Simulation summary

rhombohedral Ni₃C, substitutional Br impurity at the C site (Br(C)), 1/8 substitution by DFT-LDA => density of electronic states g(E) within roughly 0.4 eV on either side of the Fermi level 0.657 states/eV per atom
tetragonal Pt2 Y1 Zn1 [P4/mmm], neutral Zn-site vacancy (V(Zn)), simulation box of 32 atoms by DFT (PBEsol) => density of electronic states g(E) within roughly 0.4 eV on either side of the Fermi level 0.245 states/eV per atom
monoclinic Sb2 Si1 V4 [C2/c] by HSE06 hybrid DFT => density of electronic states g(E) within roughly 0.4 eV on either side of the Fermi level 0.565 states/eV per atom
orthorhombic Ni2 W1 [Immm], neutral Ni-site vacancy (V(Ni)), simulation box of 27 atoms by r2SCAN meta-GGA => density of electronic states g(E) within roughly 0.4 eV on either side of the Fermi level 0.604 states/eV per atom
trigonal Nb2 Pt3 S6 Se4 [P3m1] by M06-SX => density of electronic states g(E) within roughly 0.4 eV on either side of the Fermi level 0.180 states/eV per atom
triclinic Cr1 N4 Ta1 W2 [P1], neutral W-site vacancy (V(W)) (site 1 of 2), simulation box of 32 atoms by HSE06 hybrid DFT => density of electronic states g(E) within roughly 0.4 eV on either side of the Fermi level 0.173 states/eV per atom, spin polarization P close to the Fermi level -12.66 %, net spin magnetisation per cell 0.303 μ_B, largest on-site spin moment 2.554 μ_B
tetragonal Al8 Cr4 Yb1 [I4/mmm], substitutional Co impurity at the Cr site (Co(Cr)), 25% Co substitution by r2SCAN meta-GGA (remark: 4f moments left out) => density of electronic states g(E) within roughly 0.4 eV on either side of the Fermi level 0.446 states/eV per atom, spin polarization P close to the Fermi level -6.46 %, net spin magnetisation per cell 6.108 μ_B, largest on-site spin moment 2.926 μ_B
cubic F1 In2 La6 N1 [Fm3̄m], substitutional Ge impurity at the In site (Ge(In)), 1/8 substitution by DFT (PBEsol) => density of electronic states g(E) within roughly 0.4 eV on either side of the Fermi level 0.740 states/eV per atom
TiMo3S2Se6 [Cm], Cl substituting for S (next to 1 Mo and 2 Ti), 1 in 4 by HSEsol => density of electronic states g(E) within roughly 0.4 eV on either side of the Fermi level 0.143 states/eV per atom
Mg2WRh3 [P4/mmm], neutral W-on-Mg antisite, 24-atom cell by r2SCAN+rVV10 => density of electronic states g(E) within roughly 0.4 eV on either side of the Fermi level 0.497 states/eV per atom
monoclinic Cu6 Ni5 Rh1 [P2/m] by DFT-LDA => density of electronic states g(E) within roughly 0.4 eV on either side of the Fermi level 1.548 states/eV per atom, spin polarization P close to the Fermi level -2.88 %, largest on-site spin moment 0.045 μ_B
NbPt3 [I4/mmm], neutral Nb vacancy, 36-atom cell by r2SCAN+SOC => density of electronic states g(E) within roughly 0.4 eV on either side of the Fermi level 0.609 states/eV per atom
CuZnCr4S8 [I-4m2] by OFR2 => density of electronic states g(E) within roughly 0.4 eV on either side of the Fermi level 0.313 states/eV per atom, spin polarization P close to the Fermi level 85.33 %, largest on-site spin moment 2.817 μ_B
hexagonal Ge3 Ta3 Ti2 [P6₃/mcm], neutral Ti on the Ta site (Ti(Ta)), simulation box of 32 atoms by LAK (remark: doubtful: the cells may differ in a second way, such as a distortion that only some of them made, so their differences needn't come from the stated change) => density of electronic states g(E) within roughly 0.4 eV on either side of the Fermi level 0.606 states/eV per atom
V2WRh [P4/mmm], Ru substituting for Rh, 1 in 8 by vdW-DF => density of electronic states g(E) within roughly 0.4 eV on either side of the Fermi level 1.071 states/eV per atom
rock-salt HfC by DFT (PBEsol) => density of electronic states g(E) within roughly 0.4 eV on either side of the Fermi level 0.143 states/eV per atom
cubic Ir1 Pd1 Ti6 [Pm3̄] by HISS => density of electronic states g(E) within roughly 0.4 eV on either side of the Fermi level 0.880 states/eV per atom
tetragonal Mo1 O5 V1 [P4/n], substitutional Nb impurity at the Mo site (Nb(Mo)), 1/4 substitution by OFR2 => density of electronic states g(E) within roughly 0.4 eV on either side of the Fermi level 0.153 states/eV per atom, spin polarization P close to the Fermi level 59.21 %, net spin magnetisation per cell 2.927 μ_B, largest on-site spin moment 0.629 μ_B
tetragonal ordered FeS₀.₅Se₀.₅ [P4mm], neutral Fe-site vacancy (V(Fe)), simulation box of 32 atoms by r2SCAN+rVV10 => density of electronic states g(E) within roughly 0.4 eV on either side of the Fermi level 0.912 states/eV per atom, spin polarization P close to the Fermi level -6.76 %, net spin magnetisation per cell 41.28 μ_B, largest on-site spin moment 2.748 μ_B
Hf6RuS [P-1] by r2SCAN meta-GGA => density of electronic states g(E) within roughly 0.4 eV on either side of the Fermi level 0.574 states/eV per atom
tetragonal ordered CaAu₂In₀.₅Al₁.₅ [P4̄m2] by DFT (PBEsol) => density of electronic states g(E) within roughly 0.4 eV on either side of the Fermi level 0.412 states/eV per atom
Zr6Ru2PtSi6 [Immm] by DFT (PBEsol) => density of electronic states g(E) within roughly 0.4 eV on either side of the Fermi level 0.598 states/eV per atom, enthalpy of mixing ΔH_mix from the Immm end members Zr₂RuSi₂ and Zr₂PtSi₂ 4.179 meV atom⁻¹
tetragonal Hf5 Ru4 Zn1 [P4/mmm] by DFT (PBEsol) => density of electronic states g(E) within roughly 0.4 eV on either side of the Fermi level 0.328 states/eV per atom
hexagonal C1 Ti2 [P6̄2m] by revTPSS => density of electronic states g(E) within roughly 0.4 eV on either side of the Fermi level 0.691 states/eV per atom
cubic Al1 Pt1 Ru1 Zn1 [F4̄3m] by r2SCAN+SOC => density of electronic states g(E) within roughly 0.4 eV on either side of the Fermi level 0.307 states/eV per atom
orthorhombic Ag4 Ir1 Pt7 Zr4 [Immm], middle pair by r2SCAN meta-GGA => density of electronic states g(E) within roughly 0.4 eV on either side of the Fermi level 0.359 states/eV per atom
orthorhombic Cu1 P1 Se1 [Pnma] by HSE06 hybrid DFT => density of electronic states g(E) within roughly 0.4 eV on either side of the Fermi level 0.094 states/eV per atom
rhombohedral La4 Ni3 Pb4 [R3], substitutional Sr impurity at the La site (Sr(La)) (7-fold site), 1/12 substitution by r2SCAN meta-GGA => density of electronic states g(E) within roughly 0.4 eV on either side of the Fermi level 0.655 states/eV per atom
Nb8MoRh7 [I4mm], middle pair by DFT (PBEsol) => density of electronic states g(E) within roughly 0.4 eV on either side of the Fermi level 0.920 states/eV per atom
tetragonal Ca1 Ge2 Ir2 [I4/mmm], neutral Ar interstitial (Arᵢ), simulation box of 25 atoms by AM05 => density of electronic states g(E) within roughly 0.4 eV on either side of the Fermi level 0.297 states/eV per atom
Ge5Si2C9 [Pm] by BEEF-vdW => density of electronic states g(E) within roughly 0.4 eV on either side of the Fermi level 0.170 states/eV per atom
cubic P1 S8 V4 [F4̄3m], neutral vanadium-site vacancy (v(V)), simulation box of 26 atoms by optB86b-vdW => density of electronic states g(E) within roughly 0.4 eV on either side of the Fermi level 0.549 states/eV per atom, spin polarization P close to the Fermi level -10.17 %, net spin magnetisation per cell 2.932 μ_B, largest on-site spin moment 0.594 μ_B